Simulation summary

HSE12 run on Sc8AgGa2 (space group C2/m), (110) surface, 8.9 Å film finished: electronic DOS in a window of about ±0.2 eV centered on the Fermi energy = 0.573 states/eV per atom